Au₂CuSn₃ (R3̄c), (112̄0) slab, 7.4 Å thick layer | PBE | work function 4.1 eV
NbC, (001) surface slab, ~11 Å thick | PBEsol | work function 3.8 eV
FeCo₂Ni (P4/mmm) | LDA | DOS within ~0.4 eV of EF 1.148 states/eV per atom | spin polarization around the Fermi energy -21.33 % | largest single-site spin moment (m_max) 2.454 μ_B
Sc₂BiO₄Br, (101) surface slab, thickness t ≈ 7 Å (ordered-cell indices) | HSEsol | calculated direct gap Eg,dir 4.204 eV
SnSi₂ (Imm2), (010) slab, H-passivated thin film, t = 18.6 Å | PBE | electron affinity 4.0 eV
RhCo (R-3m), (11-20) surface, 5.2 Å film | PBEsol | work function 4.6 eV
AuCuSn₈ (C222), (010) slab, 5.9 Å thick layer | PBE | ⟨dNN⟩ 2.761 angstrom | distance between the top and bottom atomic planes of the slab 2.768 angstrom | minimum nearest-neighbour distance 2.746 angstrom
Sn₂CGe (R3m), (112̄0) slab, 5.9 Å thick layer | PBEsol | ionization potential (IP) 4.4 eV
AlBN₂ (P3m1) | HSE06@PBE | calculated E_gap 5.6 eV
GeSiS2O2 (C2) | r²SCAN | volumetric mass density 2.833 g/cm^3 | ⟨dNN⟩ 1.820 angstrom | lattice parameter along the a axis 7.426 angstrom | b-axis lattice constant 8.325 angstrom | c-axis length 4.844 angstrom | conventional-cell β 129.6 degrees
rock salt MgSe (Fm3̄m) | PBE | mean atomic volume 21 Å³ per atom
Cu2HgSiSe4 (I-4), Al substituting for Si, 1 in 4 | LDA | energy of substitution -1.1 eV